Simulation summary

Formula	Symmetry	Theory	Magnetization M [μB/atom]
Ba5Au	Cm	DFT-r2SCAN	0.14